1. VN (I41md), Mn-for-vanadium substitution, sublattice concentration 1/18: DFT (PBEsol) substitution energy 2.26 eV
2. thortveitite-type In2Ge2O7 (C2/m), Ag substituting for In, 1 in 6: TM (remark: doubtful: it includes the strain energy of another functional's geometry) substitution energy 5.40 eV
3. In2GaP2As (Cm), Cd-for-In substitution (next to 1 As and 3 P), sublattice concentration 1/12: DFT (PBEsol) substitution energy 0.81 eV
4. Ca2Al2Se5 (P-3m1), Ge-for-Al substitution, sublattice concentration 1/8: DFT (LDA) (remark: doubtful: it includes the strain energy of another functional's geometry) substitution energy 2.12 eV
5. Sc3Ni2In4 (P-6), Ga-for-In substitution (11-fold site), sublattice concentration 1/12: DFT (PBEsol) substitution energy -0.37 eV
6. D024 TiPd3 (P63/mmc), As-for-Pd substitution (site 2 of 2), sublattice concentration 1/36: DFT (PBEsol) substitution energy 1.31 eV
7. ZrPtSi (P31m), Sn-for-Si substitution (next to 3 Pt and 6 Zr), sublattice concentration 1/9: optB88-vdW (remark: doubtful: it includes the strain energy of another functional's geometry) substitution energy 1.48 eV
8. Zr5Ge3 (P63/mcm), Ta-for-Zr substitution (15-fold site), sublattice concentration 1/20: DFT (r2SCAN) substitution energy 1.41 eV
9. YSc4Ir5 (P4/mmm), Hf-for-Sc substitution (8-fold site), sublattice concentration 1/16: DFT (PBEsol) substitution energy 0.03 eV
10. TbIr3B2 (P6/mmm), Ga-for-B substitution, sublattice concentration 1/12: DFT (PBEsol) substitution energy 0.16 eV
11. TaRe3S4Te4 (R3m), As-for-S substitution (next to 3 Re), sublattice concentration 1/16: hybrid DFT (HSE06) substitution energy 1.12 eV
12. ordered Ga0.8Al0.2Sb (I-4m2), Se-for-Sb substitution (site 1 of 3), sublattice concentration 1/15: r2SCAN+rVV10 (remark: doubtful: it includes the strain energy of another functional's geometry) substitution energy 0.07 eV
13. Ga6AlSb7 (Imm2), Ge-for-Ga substitution (site 2 of 3), sublattice concentration 1/12: DFT (PBEsol) (remark: doubtful) substitution energy 0.89 eV
14. La3CoBi (R-3m), Al-for-Co substitution, sublattice concentration 1/7: PET-OMat-S (machine-learned potential) substitution energy 2.02 eV
15. CrHfCN (P4/mmm), Si-for-C substitution, sublattice concentration 1/8: DFT (PBEsol) substitution energy 3.71 eV
16. Sn2Si2Ge3 (Cm), Ga-for-Sn substitution (site 2 of 4), sublattice concentration 1/12: mBEEF (remark: doubtful: it includes the strain energy of another functional's geometry) substitution energy -0.17 eV